DFT results

harmonic transition-state theory on RPBE//rev-vdW-DF2 gives the reaction cod* + O* → cyclo[CCH₂CH₂CHCHCH₂CH₂CH]* + OH* on Ir(100) (cod: 1,5-cyclooctadiene) a log10 k_fwd (s⁻¹ per site, unit coverages) at 200 °C of 4.9, a log10 k_fwd (s⁻¹ per site, unit coverages) at 300 °C of 6.3, a log10 k_fwd (s⁻¹ per site, unit coverages) at 400 °C of 7.2 and a common logarithm of the rate constant of the back reaction in s⁻¹ per site, at 300 °C and unit coverages of 5.0.
harmonic transition-state theory on RPBE//rev-vdW-DF2 gives the reaction CHCHCH* → C2H2* + CH* on Al-terminated NiAl(100) (remark: a much lower path may exist) a log₁₀ of the forward rate constant k_f (s⁻¹) at 200 °C of -8.6, a log₁₀ of the forward rate constant k_f (s⁻¹) at 300 °C of -4.9, a log₁₀ of the forward rate constant k_f (s⁻¹) at 400 °C of -2.2 and a common logarithm of the rate constant of the back reaction in s⁻¹ per site, at 300 °C and unit coverages of -3.4.
harmonic transition-state theory on optB88-vdW//rev-vdW-DF2 predicts that the elementary step SiBrI₂* → SiBrI* + I* on the Si-terminated ZrSi₂(021) surface, axes c < a < b (remark: the same calculation in rev-vdW-DF2 missed its lab check on barriers; no saddle, as the path falls straight to the products) has a log₁₀ of the forward rate constant k_f (s⁻¹) at 200 °C of 12.5, a log₁₀ of the forward rate constant k_f (s⁻¹) at 300 °C of 12.5, a log₁₀ of the forward rate constant k_f (s⁻¹) at 400 °C of 12.5 and a common logarithm of the rate constant of the back reaction in s⁻¹ per site, at 300 °C and unit coverages of 4.8.
harmonic transition-state theory on optB88-vdW//rev-vdW-DF2 gives the surface step AlH(CH₃)₂(ads) → AlH(CH₃)(ads) + CH₃(ads) on Al/Ir-terminated IrAl(110) with a preadsorbed CH₂CHCH₂ coverage of 2.9 nm⁻² (1.02 nm² cell) (remark: the same calculation in rev-vdW-DF2 missed its lab check on clean surfaces' barriers; the barrier may be far too high, as the path may not begin at the reactant's lowest pose) a log₁₀ of the forward rate constant k_f (s⁻¹) at 200 °C of 0.4, a log₁₀ of the forward rate constant k_f (s⁻¹) at 300 °C of 2.6, a log₁₀ of the forward rate constant k_f (s⁻¹) at 400 °C of 4.1 and a log10 of the reactive uptake coefficient at 300 °C, excluding site blocking by the layer of 0.0.
harmonic transition-state theory on optB88-vdW//rev-vdW-DF2 gives the reaction Ni(Me-amd)2* → Ni(Me-amd)* + Me-amd* on Ni/Si-terminated NiSi(111) precovered with 1.3 Me-amd per nm² (1.54 nm² cell, Me-amd: N,N'-dimethylacetamidinate) (remark: the same calculation in rev-vdW-DF2 missed its lab check on clean surfaces' barriers; the surface itself rearranges; may be too fast, as any rise to the separated fragments isn't counted) a log₁₀ of the forward rate constant k_f (s⁻¹) at 200 °C of 7.9, a log₁₀ of the forward rate constant k_f (s⁻¹) at 300 °C of 8.9, a log₁₀ of the forward rate constant k_f (s⁻¹) at 400 °C of 9.6 and a log10 of the reactive uptake coefficient at 300 °C, excluding site blocking by the layer of 0.0.
harmonic transition-state theory on r2SCAN+rVV10//rev-vdW-DF2 predicts that the elementary step Al(C₂H₅)₃* → Al(C₂H₅)₂* + C₂H₅* on Al₃Sc(111) (Al/Sc termination) precovered with 5.2 C₂H₅ per nm² (1.16 nm² cell) (remark: the same calculation in rev-vdW-DF2 missed its lab check on clean surfaces' barriers; the layer rearranges into a higher form than its reference, and a lower one may exist; may be too fast, as any rise to the separated fragments isn't counted) has a log₁₀ of the forward rate constant k_f (s⁻¹) at 200 °C of -11.3, a log₁₀ of the forward rate constant k_f (s⁻¹) at 300 °C of -7.7, a log₁₀ of the forward rate constant k_f (s⁻¹) at 400 °C of -5.1 and a log10 of the reactive uptake coefficient at 300 °C, excluding site blocking by the layer of -19.9.
harmonic transition-state theory on optB88-vdW//rev-vdW-DF2 predicts that the decomposition of surface-bound N₂H₄ to surface-bound NH₂NH and H on Mo(321) with 7.2 coadsorbed Cl atoms per nm² (1.11 nm² cell) (remark: the same calculation in rev-vdW-DF2 missed its lab check on clean surfaces' barriers) has a log₁₀ of the forward rate constant k_f (s⁻¹) at 200 °C of 6.4, a log₁₀ of the forward rate constant k_f (s⁻¹) at 300 °C of 7.6, a log₁₀ of the forward rate constant k_f (s⁻¹) at 400 °C of 8.4 and a common logarithm of the rate constant of the back reaction in s⁻¹ per site, at 300 °C and unit coverages of 2.9.
harmonic transition-state theory on rev-vdW-DF2 predicts that the reaction Al(N(CH3)2)2(Me-amd)* → Al(N(CH3)2)(Me-amd)* + N(CH3)2* on Al-terminated Ni2Al3(10-11) (Me-amd: N,N'-dimethylacetamidinate) (remark: this method missed its lab check on barriers; the barrier may be far too high, as the path may not begin at the reactant's lowest pose) has a log₁₀ of the forward rate constant k_f (s⁻¹) at 200 °C of 5.9, a log₁₀ of the forward rate constant k_f (s⁻¹) at 300 °C of 7.5, a log₁₀ of the forward rate constant k_f (s⁻¹) at 400 °C of 8.7, a common logarithm of the rate constant of the back reaction in s⁻¹ per site, at 300 °C and unit coverages of 3.2 and a log10 of the reactive sticking coefficient at 300 °C of 0.0.
harmonic transition-state theory on optB88-vdW//rev-vdW-DF2 predicts that MoO₂Br₂* dissociation into MoOBr₂* and O* on Si-terminated Mo₃Si(110) with 7.4 preadsorbed Br atoms per nm² (1.35 nm² cell) (remark: the same calculation in rev-vdW-DF2 missed its lab check on clean surfaces' barriers; the layer rearranges into a higher form than its reference, and a lower one may exist; no saddle, and the path may rise further; may be too fast, as any rise to the separated fragments isn't counted) has a log₁₀ of the forward rate constant k_f (s⁻¹) at 200 °C of 1.2, a log₁₀ of the forward rate constant k_f (s⁻¹) at 300 °C of 2.8 and a log₁₀ of the forward rate constant k_f (s⁻¹) at 400 °C of 3.9.
harmonic transition-state theory on optB88-vdW//rev-vdW-DF2 predicts that the conversion of adsorbed (CH₃)₂NNH₂ to adsorbed CH₃N(CH₂)NH₂ plus adsorbed hydrogen on Ru(0001) covered beforehand by 2.9 TMM per nm² (1.02 nm² cell, tmm: trimethylenemethane) (remark: the same calculation in rev-vdW-DF2 missed its lab check on clean surfaces' barriers; the barrier may be too high, as the path starts above the reactants' lowest state; may be too fast, as any rise to the separated fragments isn't counted) has a log₁₀ of the forward rate constant k_f (s⁻¹) at 200 °C of 0.7, a log₁₀ of the forward rate constant k_f (s⁻¹) at 300 °C of 2.7, a log₁₀ of the forward rate constant k_f (s⁻¹) at 400 °C of 4.2 and a log10 of the reactive uptake coefficient at 300 °C, excluding site blocking by the layer of -10.8.
harmonic transition-state theory on r2SCAN+rVV10//rev-vdW-DF2 predicts that the reaction Rh(C2H4)2(acac)* → Rh(C2H4)(acac)* + C2H4* on Rh(111) precovered with 1.3 acac per nm² (1.57 nm² cell, acac: acetylacetonate) (remark: the same calculation in rev-vdW-DF2 missed its lab check on clean surfaces' barriers; DFT didn't follow the whole path; the slab's lower magnetic state isn't used; may be too fast, as any rise to the separated fragments isn't counted) has a log₁₀ of the forward rate constant k_f (s⁻¹) at 200 °C of 6.5, a log₁₀ of the forward rate constant k_f (s⁻¹) at 300 °C of 7.7, a log₁₀ of the forward rate constant k_f (s⁻¹) at 400 °C of 8.5 and a log10 of the reactive uptake coefficient at 300 °C, excluding site blocking by the layer of 0.0.
harmonic transition-state theory on rev-vdW-DF2 gives the transfer of one fluorine atom from RhF₃* to the surface, leaving RhF₂*, on Cl-modified RhAl(110) (Al/Rh-terminated, 3.0 preadsorbed Cl/nm²) (1.01 nm² cell) (remark: this method missed its lab check on clean surfaces' barriers; the saddle has no imaginary mode on a rigid slab; the saddle is mainly another motion than the bond's breaking; further bonds break past the saddle) a log₁₀ of the forward rate constant k_f (s⁻¹) at 200 °C of 9.9, a log₁₀ of the forward rate constant k_f (s⁻¹) at 300 °C of 10.6, a log₁₀ of the forward rate constant k_f (s⁻¹) at 400 °C of 11.1 and a common logarithm of the rate constant of the back reaction in s⁻¹ per site, at 300 °C and unit coverages of 6.5.
harmonic transition-state theory on RPBE//rev-vdW-DF2 gives loss of one Cl from adsorbed SiClOC(CH₃)(CHC(CH₃)(O)) to adsorbed SiOC(CH₃)(CHC(CH₃)(O)) plus adsorbed Cl on Sc/Si-terminated ScSi(010) in the c < a < b setting a log₁₀ of the forward rate constant k_f (s⁻¹) at 200 °C of 13.0, a log₁₀ of the forward rate constant k_f (s⁻¹) at 300 °C of 13.1, a log₁₀ of the forward rate constant k_f (s⁻¹) at 400 °C of 13.1 and a common logarithm of the rate constant of the back reaction in s⁻¹ per site, at 300 °C and unit coverages of 4.0.
harmonic transition-state theory on RPBE//rev-vdW-DF2 predicts that the decomposition of adsorbed SiH₂I₂ to adsorbed SiH₂I and adsorbed I on silicon-terminated NbSi₂(101̄2) with 13.7 preadsorbed silicon atoms per square nanometer (1.53 nm² cell) (remark: the layer has a lower arrangement that the search missed; the reactant is unbound in this method, so this means little) has a log₁₀ of the forward rate constant k_f (s⁻¹) at 200 °C of 7.9, a log₁₀ of the forward rate constant k_f (s⁻¹) at 300 °C of 8.7 and a log₁₀ of the forward rate constant k_f (s⁻¹) at 400 °C of 9.2.
harmonic transition-state theory on rev-vdW-DF2 predicts that the reaction Ta((CH3)3CN)(HN(CH3)2)(N(CH3)2)2(NH2)* → Ta((CH3)3CN)(N(CH3)2)2(NH2)* + HN(CH3)2* on N-terminated ε-TaN(10-11) (remark: this method missed its lab check on barriers; the barrier may be too low, as DFT didn't follow the whole path) has a log₁₀ of the forward rate constant k_f (s⁻¹) at 200 °C of 12.6, a log₁₀ of the forward rate constant k_f (s⁻¹) at 300 °C of 12.6, a log₁₀ of the forward rate constant k_f (s⁻¹) at 400 °C of 12.6 and a common logarithm of the rate constant of the back reaction in s⁻¹ per site, at 300 °C and unit coverages of -7.5.
harmonic transition-state theory on r2SCAN+rVV10//rev-vdW-DF2 gives the surface reaction Mo(NH)F₄(ads) + H(ads) → Mo(NH)F₃(ads) + HF(ads) on Mo/N-terminated β-Mo₂N(001) (remark: the same calculation in rev-vdW-DF2 missed its lab check on barriers; only an estimate, as no saddle converged) a log10 k_fwd (s⁻¹ per site, unit coverages) at 200 °C of -8.8, a log10 k_fwd (s⁻¹ per site, unit coverages) at 300 °C of -4.8 and a log10 k_fwd (s⁻¹ per site, unit coverages) at 400 °C of -2.0.